At the LDA (VWN) level, the Ca-Zn-La compound CaZn2La (Fm-3m) shows a density of states within about 0.2 eV of the Fermi energy of 0.756 states/eV per atom.